gaseous nBu (name: butyl radical) was studied in ωB97M-V//ωB97X-D3(BJ) (remark: not checked against measurements; the ion is at best metastable), where its first VDE of the corresponding monoanion equals 0.43 eV.